Simulation summary

Crystal, Space group, Method, Calculated band gap E_g [eV]
orthorhombic AsLa2Ni2P, "Amm2, orthorhombic", r2SCAN, 0.00
tetragonal Fe2MoRh, "I4/mmm, tetragonal", PBEsol+DMFT, 0.00